DFT results

SrAg6F8 (space group R-3) by GGA-PBEsol => formation energy from the elements -1.45 eV/atom
YB6 (space group Pm-3m) by rev-vdW-DF2 => calculated band gap Eg 0.00 eV